First-principles data

RbCuF4 in I4/mcm by r2SCAN => magnetization M 0.00 μB/atom